First-principles data

compound  symmetry  case  functional  mean distance from B to 3 C neighbours (for the defect's B) [Å]
4H-SiC  P63mc  interstitial B, 4H polytype, charge +2, C3v symmetry  RPBE at r²SCAN's lattice  1.673